| Compound | Symmetry | System | Functional | Remark | Result |
|---|---|---|---|---|---|
| baddeleyite (zirconia) | - | nearest-neighbor Ta_Zr–Mg_Zr pair, charge 0, spin 1/2, about C1 symmetry, nucleus: O with 3 Zr at 2.06 to 2.22 Å, 2.64 Å from the atom with the most spin | PBEsol on HSE06 geometries | this charge is never the stable one | ¹⁷O isotropic hyperfine coupling constant -10.3 MHz; ¹⁷O dipolar hyperfine coupling T (A∥ = a_iso + 2T) -15.4 MHz; e²qQ/h for ¹⁷O -1.77 MHz; Voronoi atomic spin population ρ 0.099 electrons |
| monoclinic hafnium oxide | P2_1/c | nearest-neighbor Li_i–Y_Hf pair, charge +1, spin 1/2, about C1 symmetry, nucleus: O with 3 Hf at 2.04 to 2.18 Å, 2.65 Å from the atom with the most spin | DD-PBE0 on HSE06 geometries | a lower, rearranged state exists | ¹⁷O isotropic hyperfine coupling constant -14.2 MHz; ¹⁷O dipolar hyperfine coupling T (A∥ = a_iso + 2T) -17.2 MHz; e²qQ/h for ¹⁷O -1.79 MHz; Voronoi atomic spin population ρ 0.100 electrons |
| α-alumina | R-3c | nearest-neighbor Cu_i–Ga_Al pair, charge +3, spin 1, about C1 symmetry, nucleus: O with 4 Al at 1.91 to 2.12 Å and 1 Cu at 1.92 Å, 1.92 Å from the atom with the most spin, the higher in isotropic coupling's size of 2 such | HSE06 hybrid DFT | - | ¹⁷O isotropic hyperfine coupling constant -18.9 MHz; ¹⁷O dipolar hyperfine coupling T (A∥ = a_iso + 2T) -15.1 MHz; e²qQ/h for ¹⁷O -3.51 MHz; η_EFG 0.86; Voronoi atomic spin population ρ 0.159 electrons; s-projected spin magnetization within the atom's PAW sphere 0.006 electrons |